Simulation summary

We ran PBEsol on S substituting for Si at the Σ3 (112)[1-10] symmetric tilt grain boundary in fluorite CoSi2 (areal solute density 0.96 atoms/nm²) (remark: not checked against measurements) and found that its segregation energy at the most favourable site relative to the corresponding bulk CoSi2 site, negative if bound is -0.24 eV.